Calculated properties

gaseous TaCl3, name: tantalum trichloride | CCSD(T)//ωB97X-D3(BJ) (remark: not checked against measurements; a ground state's spin is unsure) | ionization energy without geometry relaxation: 7.68 eV | adiabatic ionization energy: 7.59 eV | electron affinity E(optimized neutral) − E(optimized anion): 1.30 eV | anion VDE: 1.75 eV
gas-phase reaction ZnCl(NEt2) → ZnCl(NHEt) + C2H4 | transition-state theory on ωB97M(2)//PBE0-D3(BJ) (remark: not checked against measurements) | log10 of the high-pressure-limit rate constant in s⁻¹ at 200 °C: -17.4 | log10 of the high-pressure-limit rate constant in s⁻¹ at 300 °C: -12.0 | log10 of the high-pressure-limit rate constant in s⁻¹ at 400 °C: -8.1
a-InGaZnO$_4$ (low density, 4.75 g/cc), O atom (bonded to 1 In, 1 Ga and 1 Zn; 2.86 Å from the defect) at interstitial H (charge -1; as H on metal; nearest metals Ga at 1.6 Å, In at 2.2 Å, Zn at 3.5 Å, Zn at 3.8 Å and In at 4.0 Å) | HSE06 on r2SCAN geometries (remark: such values missed their lab check; a learned potential made the glass; usually not the lowest form at this charge) | C_Q (e²qQ/h) of ¹⁷O: 5.21 MHz
the reaction BO* → B* + O* on Ru(10-15) | RPBE//rev-vdW-DF2 (remark: the barrier may be too low, as DFT didn't follow the whole path) | forward activation barrier from the adsorbed reactant: 1.62 eV
CCHCHCCHCC* dissociation into CHCCHCC* and CHC* on Mo(110) | optB88-vdW//rev-vdW-DF2 (remark: the same calculation in rev-vdW-DF2 missed its lab check) | forward activation barrier from the adsorbed reactant: 1.09 eV
free-standing Hf$_{0.5}$Zr$_{0.5}$O$_2$ slab (parent phase: polar orthorhombic Pca21, orientation: (100), cation layers: 6), polar axis c, Hf and Zr in alternate planes, with 2 HCl taken up on each face per 26 Å² cell | r2SCAN+rVV10 (remark: not checked against measurements) | interlayer spacing between cation layers 1 and 2 (numbered from the positively polarized surface): 2.644 angstrom | interlayer spacing between cation layers 2 and 3 (numbered from the positively polarized surface): 2.631 angstrom | interlayer spacing between cation layers 3 and 4 (numbered from the positively polarized surface): 2.628 angstrom | interlayer spacing between cation layers 4 and 5 (numbered from the positively polarized surface): 2.631 angstrom | interlayer spacing between cation layers 5 and 6 (numbered from the positively polarized surface): 2.648 angstrom
amorphous SiO$_2$ with 4.1 OH/nm², reaction O-H* + RuCp2 → O-Ru(C5H5)* + CpH (RuCp2 = bis(cyclopentadienyl)ruthenium), 1.45 nm² cell | optB88-vdW//r2SCAN+rVV10 (remark: r2SCAN+rVV10 missed its lab check on barriers; one patch of a glass that a learned potential made; the adsorbed and transition states count from slightly different forms of the surface; the reference surface relaxed to a lower form; the slab has a lower form) | E$_a$ from the adsorbed state: 1.41 eV
B1 MgO, complex of a Mg monovacancy and H in an interstitial position, charge 0, spin 1/2, about C4v symmetry, nucleus: O with 5 Mg at 2.02 to 2.06 Å, 3.05 Å from the atom with the most spin, mean of 4 alike | DFT-HSE06 (remark: HSE06, which gave the structure, may spread the hole too far) | spin-up minus spin-down p occupation in the atom's PAW sphere: 0.024 electrons
SrMoO$_3$/t-PbZr$_{0.5}$Ti$_{0.5}$O$_3$ (P4mm)/SrMoO$_3$ (001) junction with SrO-terminated electrodes at zero bias (short circuit), 17 cation planes thick, ending in (Zr,Ti)O2, ordered alloy, cubic perovskite SrMoO3 strained to fit the film, abrupt single-domain model | TASK on r2SCAN+rVV10 geometries (remark: the same calculation in HSE06 missed its lab check; carriers spilled into the film in r2SCAN+rVV10, so barriers and fields reflect a pinned band edge, not the interface) | E$_C$ − E$_F$ at the interface that the polarisation points away from: 1.61 eV | φ$_{Bn}$ at the interface where P points from the film into the electrode: -0.56 eV | hole SBH at the interface on the tail side of the polarization vector: 1.83 eV | p-type SBH (polarization into the interface): 4.00 eV
isolated Al adatom on P21/m-phase AuAl(10$\bar{1}$) with Al/Au termination, ideal cut, lowest-energy termination, cell with β = 92° | DFT-r2SCAN (remark: not checked against measurements; a lower path may exist; may depend on the cell's size; this ideal face wouldn't be stable in equilibrium) | hTST prefactor for jumps across [010]: 22 THz | magnitude of the imaginary mode frequency at the saddle point for the hop across [010]: 0.7 THz
isolated neutral Ti–Pt atom pair, lowest electronic state found, relative to the separate atoms | scalar-relativistic Hartree-Fock (remark: not checked against measurements; lacks spin-orbit coupling, which matters here) | E$_{int}$ at R = 1 Å: 146.5 eV | E$_{int}$ at R = 1.1 Å: 90.81 eV | E$_{int}$ at R = 1.2 Å: 56.86 eV | E$_{int}$ at R = 1.3 Å: 35.33 eV | E$_{int}$ at R = 1.4 Å: 21.72 eV | E$_{int}$ at R = 1.5 Å: 13.29 eV
lone Al ad-atom on Co(0001) | RPBE | minimum adatom–Co distance at the TS of the lowest-barrier hop: 2.35 angstrom | perpendicular height at the transition state for the most favourable hop, referenced to the clean surface's highest atom: 1.91 angstrom | Bader charge at the transition state for the most favourable hop: 0.82 e | magnitude of the Hirshfeld atomic spin population N↑ − N↓ of the adatom at the easiest hop's saddle point: 0.02 Bohr magnetons
Si(100)-(2×1), with one H on each dimer atom, reaction HfCp2Cl2 → Hf(C5H5)2Cl* + Cl* (opening one of the surface's Si-Si bonds; HfCp2Cl2 = dichlorobis(cyclopentadienyl)hafnium), 1.18 nm² cell | r2SCAN+rVV10 | product-state length of the newly formed Hf–Si bond: 2.81 angstrom | product-state length of the newly formed Cl–Si bond: 2.09 angstrom
AlN:Y (16.7 cat%), layered hexagonal structure with the layers fixed flat, clamped to the wurtzite phase's (0001) plane at +2% biaxial strain, one quasi-random Al40Y8N48 cell | DFT-PBEsol (remark: not checked against measurements) | lattice parameter a: 3.295 angstrom | cell length c: 4.513 angstrom
the gas-phase dissociation CH2ClBr⁺ → CHClBr + H⁺ | ωB97M-V//ωB97X-D3(BJ) (remark: not checked against measurements) | ΔE$_{diss}$(0 K): 7.10 eV
CH3CH2CH2CH3 adsorbed on Al-terminated γ-TiAl(110) | detailed balance with unit sticking on rev-vdW-DF2 (remark: this method missed its lab check on binding energies) | lg(k$_{des}$/s⁻¹) at T = 200 °C: 12.2 | lg(k$_{des}$/s⁻¹) at T = 300 °C: 12.7 | lg(k$_{des}$/s⁻¹) at T = 400 °C: 13.0
W substituting for Ti at the 180° domain wall on (100) in tetragonal BaTiO$_3$, with a and b clamped to SrTiO3, charge +2, defect at (0.5, 0.5, 0.5) of the non-polar parent's cell, one defect per 65 Å² of wall, wall moving held flat | HSE06 on r2SCAN+rVV10 geometries (remark: not checked against measurements; uncorrected for its images' field, which can attract the wall; may not be converged with the cell's length) | barrier to the wall stepping through the defect in the more favourable direction: 0.350 eV | migration barrier for the domain-wall step through the defect, harder direction: 0.351 eV | overall activation energy for the domain wall to cross the defect, easier direction: 0.415 eV | overall DW propagation barrier across the defect site (harder direction): 0.416 eV
monoclinic (P21/c) Hf0.5Zr0.5O2 with Yb on 18.8% of the cation sites and compensating vacancies on 4.69% of the O sites, stress-free, one quasi-random Hf13Zr13Yb6O61 cell | HSE06 on r2SCAN+rVV10 geometries (remark: not checked against measurements; the polar phase is strongly distorted; the monoclinic phase is strongly distorted) | energy difference from the polar Pca2_1 phase, E − E(Pca2_1): -37.8 meV per formula unit
isolated neutral Ge–Ag atom pair, lowest electronic state found | scalar-relativistic r2SCAN | highest occupied molecular orbital (HOMO) energy at r = 0.7 Å: -5.14 eV | highest occupied molecular orbital (HOMO) energy at r = 0.8 Å: -5.72 eV | highest occupied molecular orbital (HOMO) energy at r = 0.9 Å: -5.53 eV | highest occupied molecular orbital (HOMO) energy at r = 1 Å: -5.06 eV | highest occupied molecular orbital (HOMO) energy at r = 1.1 Å: -5.39 eV | highest occupied molecular orbital (HOMO) energy at r = 1.2 Å: -5.19 eV
monoclinic NiW$_2$P$_3$ (space group C2/m), r2SCAN structure, axes b < c < a | r2SCAN + Boltzmann transport with a constant mean free path (remark: this method missed its lab check; the bands' parts of the mean Hall coefficient nearly cancel, so unequal scattering could change even its sign) | apparent carrier concentration from the magnitude of the mean Hall coefficient at 295 K: 4.86 ×10²² cm⁻³ | μ$_H$(295 K) per nm of mean free path: 0.584 cm² V⁻¹ s⁻¹
C$_2$H$_2$(ads) → CHC(ads) + H(ads) on NiSi(010) (Ni/Si termination, b < a < c) | RPBE//rev-vdW-DF2 (remark: not checked against measurements) | reaction energy with each species adsorbed separately: 0.74 eV
H⁺ release from aqueous [Ca(HO$_2$)(H$_2$O)$_6$]⁺ to form dissolved [Ca(HO$_2$)(OH)(H$_2$O)$_5$], ligand, in any protonation state: peroxide | LC-ωPBE-D3(BJ)/SMD//B3LYP-D4 with no outer waters and a literature proton hydration energy (remark: the same calculation in ωB97M-V/SMD missed its lab check; the method's mean absolute error on like measurements is 4.1 log units) | negative base-10 logarithm of the acid dissociation constant at 25 °C: 18.4
bare NiAl(110), O atom (bonded to C, and to Al of the surface; one of 2 alike) of intact adsorbed Mo(CO)6, coverage 1.08 per nm² | PBEsol ΔSCF on r2SCAN+rVV10 geometries (remark: its lab check passed, but had no case like this; at best metastable, as a reacted form is lower) | E$_B$(O 1s) (E$_F$ = 0, calibrated to one experimental line): 531.77 eV
CHOH adsorbed on Ir(111) already carrying 7.8 CH adsorbates per square nanometre, 1.03 nm² cell | r2SCAN+rVV10//rev-vdW-DF2 (remark: the same calculation in rev-vdW-DF2 missed its lab check on clean surfaces) | formation energy w.r.t. CH$_4$(g) + H$_2$O(g) + H$_2$(g): 1.32 eV | adsorption energy penalty vs. the clean surface (positive = weaker binding): 0.36 eV